DFT results

Task: estimate the r²SCAN result for Cd5STe4 in C2/m.
Answer: volume 27 Å³/atom

Task: estimate the PET-MAD-S 1.6 (machine-learned potential) result for IrIn2 in I4/mcm.
Answer: volume 20 Å³/atom